According to MS1, hexagonal ReRu3 (P63/mmc, No. 194) (remark: doubtful) has an electronic density of states near the Fermi level (within about 0.2 eV) of 0.600 states/eV per atom.
According to MACE-MPA-0 (machine-learned potential), tetragonal Ta4CoFe3 (I4/mmm, No. 139) has a bulk modulus of 211 GPa.
At the r2SCAN meta-GGA level, cubic Hf3Sn (Pm-3n, No. 223) shows an enthalpy of formation of -0.24 eV per atom.
According to r2SCAN meta-GGA, Heusler FeCo2Ge (Fm-3m, No. 225) (-1% biaxial strain in the (001) plane) has a volume of 11.5 Å³ per atom.